## WCu3 (P-1)
r²SCAN results
density: 12.20 g/cm³
energy above competing phases: 66 meV/atom
cohesive energy: 4.85 eV/atom
states at Fermi level: 0.34 per eV per atom

## Ba2OI2 (Ibam)
HSE06 results
calculated band gap: 4.14 eV

## Ag3VO4 (P21/c)
HSEsol results
formation energy: -1.12 eV/atom

## La2FeVO6 (P21/c)
r2SCAN+U results
bulk modulus: 173 GPa

## WRe3 (P42/mmc)
r²SCAN results
volume: 15.2 Å³/atom

## MoTeSe (Cm)
HSE06 results
calculated band gap: 1.29 eV

## LaCmAu2 (P21/m)
r²SCAN results
volume: 26.4 Å³/atom

## ScAl2N3 (P3m1)
r²SCAN results
remark: the magnetic order is undecided
net magnetic moment: 0.01 μB/atom